Simulation summary

O_i point defect near the interface of a-Al2O3 on a-InGa3Zn2O8 (charge-dependent bonding (+1: 1 Al + 1 O, -2: 4 Al), 3.6 Å within a-Al2O3 from interface 1) was studied in HSE (remark: one site in one model), where its net spin moment (charge state -1) equals 1 μB, its length of the O atom's shortest bond, to Al (charge state -1) equals 1.827 Å, its intrinsic atomic orbital (IAO) charge of the O atom (charge state -1) equals -0.56 e and its largest Hirshfeld spin of one atom, on O (charge state -1) equals 0.66 μB.
Within PBEsol ΔSCF on r2SCAN+rVV10 geometries, an O atom (in C9H21O3Ti; bonded to C and Ti; one of 3 alike) of the adsorbed product of the step O-H* + Ti(OiPr)4 → O-Ti(OiPr)3* + iPrOH on Ge(100)(2×1) with 0.5 ML OH and 0.5 ML H paired on each dimer, with OH confined to one side of the row (0.78 nm⁻² coverage) (remark: its lab check passed, but had no case like this; the product may have lower forms) is found to have a core-level O 1s binding energy (from the vacuum level of the adsorbate-free surface, calibrated to one measured line) of 535.91 eV.
HfO2:Ba (Pca2₁, 6.25% cation-site substitution, 3.12% of O sites vacant for charge balance) (film constrained in plane to the (111) net of the polar phase, biaxially strained by +2%, own lowest-energy orientation, alloy modeled by one Hf30Ba2O62 SQS) was studied in r²SCAN (remark: not checked against measurements), where its shortest edge of the pseudocubic cell equals 5.080 Å, its middle edge of the pseudocubic cell equals 5.157 Å and its longest edge of the pseudocubic cell equals 5.296 Å.
Within HSE, a pair made of a Ge-on-Ga substitution and a Li-on-Ga substitution in GaN (charge +1, spin 1, about C1 symmetry, nucleus: N with 3 Ga at 1.94 to 1.95 Å and 1 Li at 2.33 Å, with the most spin) is found to have a principal ¹⁴N hyperfine value (smallest in size) of -3.94 MHz, a principal ¹⁴N hyperfine value (middle in size) of -4.44 MHz, a principal ¹⁴N hyperfine value (largest in size) of 49.0 MHz and a core-polarization part of the isotropic ¹⁴N hyperfine coupling of -18.1 MHz.
Within PBEsol on r2SCAN+rVV10 geometries, a free-standing (001) film of 6 cation layers cut from monoclinic (P21/c) HfO2 (2×1 cell, bare, doped with 1 N for O and 1 F for O per 53 Å² cell, dopants in the outermost cation layer) (remark: the same calculation in r2SCAN+rVV10 missed its lab check) is found to have a segregation energy from the film's middle (negative if favorable) of -0.903 eV per N.
Within DD-r2SCAN, a Bi-on-Y substitution in C-type O3Y2 (charge-state-specific ground-state geometry) (remark: its two charges lie on unlike sites or axes; not checked against measurements) is found to have a transition level above valence band (0/-2) of 5.37 eV, a pressure coefficient of the transition level's height above the valence band (0/-2) of 36 meV/GPa and a pressure coefficient of the transition level's depth below the conduction band (0/-2) of -7 meV/GPa.
Within DFT-LDA, wurtzite-structure AlN with 8.33% of its cation sites occupied by Y ((0001)-oriented film at +1% biaxial strain, single Al44Y4N48 special quasirandom structure, lowest unconstrained polarization-switching path found for 48 formula units) (remark: not checked against measurements) is found to have a switching barrier of 69.9 meV per formula unit.
Within ωB97M-V/SMD//B3LYP-D4 with no outer waters, the aqueous conversion of [Mg(C6H6O7)(H2O)3] (octahedral, singlet, ligand bound by 1 alcohol OH and 2 carboxyl O, protonated at carboxyl O and coordinated alcohol O) to [Mg(C6H6O7)(H2O)4] (octahedral, singlet, ligand bound by 1 alcohol OH and 1 carboxyl O, protonated at carboxyl O and coordinated alcohol O) (balanced by liquid water; ligand, in any protonation state: citrate) (remark: not checked against measurements) is found to have a standard Gibbs energy change at 25 °C of 28.0 kJ/mol.
Within r2SCAN+rVV10, the reaction AlI2* + F* → Al vacancy + AlFI2(g) at a top Al atom (originally bonded to 6 F) on 6-coordinate surface site on α-AlF3(01-12) (1.92 nm² supercell) (remark: not checked against measurements; a state may be metastable) is found to have a desorption energy of the etch product of 4.79 eV.
h-BN-like ZnO with 25% Be substitution on the cation sublattice, layers constrained to be planar (on a wurtzite-phase (0001) template at +3% epitaxial strain, single quasirandom Zn36Be12O48 supercell) was studied in r2SCAN+rVV10 (remark: not checked against measurements), where its energy relative to the wurtzite film equals 156.3 meV per formula unit.
InAlP2 (P-4m2) with Zn on 3.12% of the Al sites (3.4×10²⁰ cm⁻³) (ordered alloy, periodic array of neutral dopants, at the undoped r2SCAN lattice, no spin-orbit coupling) was studied in TASK on r2SCAN geometries (remark: not checked against measurements), where its energy of the conduction valley at 0.21 of the way from Γ to Z relative to the band edge (undoped host) equals 0.113 eV, its change on doping in the energy of the conduction valley at 0.21 of the way from Γ to Z relative to the band edge equals -0.007 eV, its energy of the conduction valley at R relative to the band edge (undoped host) equals 0.117 eV and its change on doping in the energy of the conduction valley at R relative to the band edge equals -0.013 eV.
Within r²SCAN, Hf diffusion in bulk hcp Ru (remark: this method missed its lab check) is found to have an energy of the substitutional Hf above the most stable state of Hf there of 0.00 eV and an energy of the pair of substitutional Hf and a vacancy on Ru sites above the most stable state of Hf there of 2.51 eV.
The reaction In(CH3)2* → InCH3* + CH3* (decomposition of an adsorbed fragment; the group's CH3 moves to a surface Al atom that is three or more bonds from its site, and its In atom bonds to a surface As atom that is two bonds from its site) at two bonded surface atoms (Al-CH3 and As-In(CH3)2) on otherwise bare AlAs(110) (1.36 nm² supercell) was studied in RPBE//r2SCAN+rVV10 (remark: r2SCAN+rVV10 missed its lab check on barriers), where its activation barrier equals 0.25 eV and its reverse barrier equals 0.16 eV.
Within HSE, a pair made of a Be-on-Al substitution and a Zr-on-Al substitution in AlN (charge +1, spin 1/2, about C1 symmetry, nucleus: N with 4 Al at 1.89 to 1.90 Å, 2.88 Å from the atom with the most spin) is found to have a principal ¹⁴N hyperfine value (smallest in size) of 1.10 MHz, a principal ¹⁴N hyperfine value (middle in size) of 1.15 MHz, a principal ¹⁴N hyperfine value (largest in size) of 9.04 MHz and a core-polarization part of the isotropic ¹⁴N hyperfine coupling of -2.47 MHz.
Within r2SCAN + a Boltzmann size-effect model, orthorhombic B6Nb5 (Cmmm) (top-surface normal (101), J ∥ [10-1], single crystal, p = 0, b > a setting) (remark: not checked against measurements; its bulk resistivity comes from a calculation that missed its lab check) is found to have a square-wire resistivity at 295 K (5 nm wide) of 33.9 μΩ cm, a square-wire resistivity at 295 K (10 nm wide) of 23.1 μΩ cm and a square-wire resistivity at 295 K (20 nm wide) of 17.5 μΩ cm.
Within DLPNO-CCSD(T)/CBS//B3LYP-D4 plus ωB97M-V/SMD solvation, the rupture of the Si–N linkage upon OH⁻ attack on Si(NH2)2(OH)–NHSiH3 (a molecular model of silicon nitride) in aqueous media (associative pathway, 2 additional explicit waters, etchant concentration 1 mol/L) (remark: this method missed its lab check; the change with temperature is unreliable; ωB97M-V's Si-N barriers are far below those from measured etch rates) is found to have a log10 of the Eyring rate per bond in s⁻¹ (80 °C, 1 mol/L of etchant) of 2.5.